Computed values

Cr₄CP₃ in C2 by MS-B86bl -> density of states within about 0.4 eV of the Fermi level 0.629 states/eV per atom